Computed values

crystal & space group & system & theory & remark & result \\
\hline
barium tin titanium oxide Ba$_2$SnTiO$_6$ & Fm$\bar{3}$m, No. 225 & - & DFT-PBEsol & - & average electron effective mass 0.47 mₑ \\
lithium rubidium sulfate (RbLiSO$_4$) & P6$_3$, No. 173 & - & MACE-MPA-0 (machine-learned potential) & without LO-TO splitting & top zone-centre optical mode 1115 1/cm \\
cadmium tin oxide CdSn$_2$O$_5$ & Cmcm, No. 63 & on the lattice of ZnSn2O5 & DFT-PBEsol & - & average electron effective mass 0.20 mₑ \\
HfZr2SnSe8 & Cm & - & PBE+D3(BJ) & - & formation enthalpy -1.07 eV/atom \\
lanthanum yttrium aluminum oxide LaYAl$_2$O$_6$ & P$\bar{3}$m1, No. 164 & - & DFT-HSE06 & - & calculated direct gap E$_g$,dir 5.247 eV \\
Al$_4$P$_2$AsSb & Pmm2, No. 25 & +1% uniaxial strain along [100] & PBE0@PBE & - & calculated direct gap E$_g$,dir 2.061 eV \\
Mg$_4$Se$_3$S & Pm$\bar{3}$m, No. 221 & +2.4% shear strain between [001] and [110] & GW (G₀W₀@PBE) & - & calculated direct gap E$_g$,dir 2.855 eV \\
cobalt nickel cadmium nitride Co$_3$Ni$_3$Cd$_2$N$_2$ & Pmmm, No. 47 & - & AM05 & - & electronic DOS in a window of about ±0.2 eV centered on the Fermi energy 0.884 states/eV per atom; spin polarization P close to the Fermi level -31.64 %; maximum spin magnetic moment on a single atom 0.915 μB \\